Calculated properties

Crystal, Symmetry, Case, Theory, Remark, Result
beta-silicon nitride, -, "As_{N}, N site with Si coordination number 3 and average bond distance 1.74 Å, supercell moment 1 μB for charge -1, 0 μB for charge -2, metastable atomic arrangement for charge -1", HSE, one charge is never the lowest (negative U); such energies were too low in their lab check, "vertical emission energy for radiative electron capture at charge state -1 1.22 eV; vertical electron photoionization energy of the defect in charge state -2 3.05 eV; vertical PL energy, valence band hole captured by the defect at q = -2 2.72 eV; vertical optical ionization energy, hole to the valence band, initial charge state -1 4.54 eV"
monoclinic HfO2, P21/c, "P on Hf's site, net spin 1 μB at charge 0 and 0 μB at charge -1", DD-r²SCAN, one charge is never the lowest (negative U); the host also self-traps holes; such values missed their lab check, "vertical PL energy, valence band hole captured by the defect at q = -1 1.90 eV; vertical optical ionization energy, hole to the valence band, initial charge state 0 4.70 eV"
diamond cubic silicon, "Fd-3m, #227", "Va_{Si}–Li_{i} pair, total magnetic moment 2 μB for q = +1 and 3 μB for q = 0", DD-r²SCAN, the spin is unsure; such values missed their lab check, "vertical emission energy for radiative electron capture at charge state +1 0.83 eV; vertical electron photoionization energy of the defect in charge state 0 1.11 eV; vertical optical ionization energy, hole to the valence band, initial charge state +1 0.32 eV"
4H-silicon carbide, -, "Be_{C}, C_k site, net magnetic moment 2 μB when the charge is 0 and 1 μB when it is -1", HSE, the same atoms are lower as another defect; the spin is unsure; such energies were too low in their lab check, "vertical emission energy for radiative electron capture at charge state 0 1.05 eV; vertical electron photoionization energy of the defect in charge state -1 1.92 eV; vertical PL energy, valence band hole captured by the defect at q = -1 1.23 eV; vertical optical ionization energy, hole to the valence band, initial charge state 0 2.09 eV"
wurtzite GaN, P63mc, "Sn on Ga's site next to a vacancy of N, net spin 1 μB at charge +1 and 0 μB at charge 0", HISS, such values missed their lab check, "vertical emission energy for radiative electron capture at charge state +1 0.06 eV; vertical electron photoionization energy of the defect in charge state 0 1.84 eV; vertical PL energy, valence band hole captured by the defect at q = 0 2.22 eV; vertical optical ionization energy, hole to the valence band, initial charge state +1 3.99 eV"
low quartz (silicon dioxide), -, "Sc_{Si}, total magnetic moment 1 μB for q = 0 and 0 μB for q = -1", HSE, such energies were too low in their lab check, "vertical emission energy for radiative electron capture at charge state 0 4.91 eV; vertical electron photoionization energy of the defect in charge state -1 7.23 eV; vertical PL energy, valence band hole captured by the defect at q = -1 0.59 eV; vertical optical ionization energy, hole to the valence band, initial charge state 0 2.91 eV"